Calculated properties

DFT (r2SCAN) run on ordered Zr0.25Ti0.75Mn2 in #156 finished: E_form = -0.14 eV per atom